Compound, Symmetry, Theory, Result
Rh1 S3 U1, No. 62, r2SCAN, 4d orbital population per Rh atom (occupied states) 8.0; E_F-referenced center of mass of the occupied Rh 4d partial DOS -3.03 eV; 6d orbital population per U atom (occupied states) 2.3; 5f orbital population per U atom (occupied states) 3.0; E_F-referenced center of mass of the occupied U 5f partial DOS -1.05 eV; 3p orbital population per S atom (occupied states) 4.4
Ga1 La2, No. 71, r2SCAN, 5d orbital population per La atom (occupied states) 2.3; E_F-referenced center of mass of the occupied La 5d partial DOS -1.35 eV; 4f orbital population per La atom (occupied states) 0.1; E_F-referenced center of mass of the occupied La 4f partial DOS -0.83 eV; 4s orbital population per Ga atom (occupied states) 1.2; E_F-referenced center of mass of the occupied Ga 4s partial DOS -5.79 eV
Bi1 Ca2 O6 V1, No. 36, r2SCAN, 2p orbital population per O atom (occupied states) 5.0; mean energy of the filled oxygen 2p states measured from the valence band edge -2.49 eV
As1 Bi5 La8, No. 82, r2SCAN+rVV10, 6p orbital population per Bi atom (occupied states) 3.6; E_F-referenced center of mass of the occupied Bi 6p partial DOS -2.49 eV; 4s orbital population per As atom (occupied states) 1.5; E_F-referenced center of mass of the occupied As 4s partial DOS -10.62 eV; 4p orbital population per As atom (occupied states) 3.7; E_F-referenced center of mass of the occupied As 4p partial DOS -2.78 eV
Sb1 Sn1 Ti6, No. 38, r2SCAN, 3d orbital population per Ti atom (occupied states) 3.0; E_F-referenced center of mass of the occupied Ti 3d partial DOS -1.33 eV; 5s orbital population per Sn atom (occupied states) 1.4; E_F-referenced center of mass of the occupied Sn 5s partial DOS -8.44 eV; 5p orbital population per Sn atom (occupied states) 3.3; E_F-referenced center of mass of the occupied Sn 5p partial DOS -3.18 eV
WRh3, Pmmn, r2SCAN, 5d orbital population per W atom (occupied states) 4.7; E_F-referenced center of mass of the occupied W 5d partial DOS -3.35 eV; 4d orbital population per Rh atom (occupied states) 8.2; E_F-referenced center of mass of the occupied Rh 4d partial DOS -3.30 eV
Ga2 La8 Pt1, No. 12, r2SCAN, 4s orbital population per Ga atom (occupied states) 1.2; E_F-referenced center of mass of the occupied Ga 4s partial DOS -5.88 eV; 4p orbital population per Ga atom (occupied states) 2.1; E_F-referenced center of mass of the occupied Ga 4p partial DOS -1.40 eV
In1 P1 Sc2, No. 166, r2SCAN, 3d orbital population per Sc atom (occupied states) 1.8; E_F-referenced center of mass of the occupied Sc 3d partial DOS -2.14 eV; 5s orbital population per In atom (occupied states) 1.4; E_F-referenced center of mass of the occupied In 5s partial DOS -5.14 eV; 5p orbital population per In atom (occupied states) 2.3; E_F-referenced center of mass of the occupied In 5p partial DOS -1.75 eV
MgScZrS4, Imma, r2SCAN, 3d orbital population per Sc atom (occupied states) 1.6; 4d orbital population per Zr atom (occupied states) 2.7; 3p orbital population per S atom (occupied states) 4.9; E_F-referenced center of mass of the occupied S 3p partial DOS -4.45 eV
ordered Cs0.5Rb2Na0.5Bi, No. 187, r2SCAN+rVV10, 6p orbital population per Bi atom (occupied states) 4.6; E_F-referenced center of mass of the occupied Bi 6p partial DOS -0.71 eV
Cr2 Ge1 Pt9, No. 123, r2SCAN, 3d orbital population per Cr atom (occupied states) 4.9; E_F-referenced center of mass of the occupied Cr 3d partial DOS -2.12 eV; 5d orbital population per Pt atom (occupied states) 9.0; E_F-referenced center of mass of the occupied Pt 5d partial DOS -3.65 eV; 4s orbital population per Ge atom (occupied states) 1.6; E_F-referenced center of mass of the occupied Ge 4s partial DOS -9.11 eV
Dy2 Ni2 Sn1, No. 127, r2SCAN, 5d orbital population per Dy atom (occupied states) 2.3; E_F-referenced center of mass of the occupied Dy 5d partial DOS -2.40 eV; 3d orbital population per Ni atom (occupied states) 8.9; E_F-referenced center of mass of the occupied Ni 3d partial DOS -1.78 eV; 5s orbital population per Sn atom (occupied states) 1.3; E_F-referenced center of mass of the occupied Sn 5s partial DOS -7.85 eV
hexagonal Ta2N, No. 162, r2SCAN, 5d orbital population per Ta atom (occupied states) 3.7; E_F-referenced center of mass of the occupied Ta 5d partial DOS -3.34 eV; 2p orbital population per N atom (occupied states) 4.1; E_F-referenced center of mass of the occupied N 2p partial DOS -6.96 eV
Mo4 Zn5, No. 139, r2SCAN, 4d orbital population per Mo atom (occupied states) 5.6; E_F-referenced center of mass of the occupied Mo 4d partial DOS -2.65 eV; 3d orbital population per Zn atom (occupied states) 9.9; E_F-referenced center of mass of the occupied Zn 3d partial DOS -7.68 eV
Bi1 O6 Os1 Sc1, No. 163, r2SCAN, 6s orbital population per Bi atom (occupied states) 1.8; E_F-referenced center of mass of the occupied Bi 6s partial DOS -9.05 eV; 6p orbital population per Bi atom (occupied states) 1.2; E_F-referenced center of mass of the occupied Bi 6p partial DOS -5.12 eV; 3d orbital population per Sc atom (occupied states) 1.2; E_F-referenced center of mass of the occupied Sc 3d partial DOS -4.18 eV
Nb1 Se3, No. 11, r2SCAN+rVV10, 4d orbital population per Nb atom (occupied states) 4.0; 4p orbital population per Se atom (occupied states) 4.2; E_F-referenced center of mass of the occupied Se 4p partial DOS -3.30 eV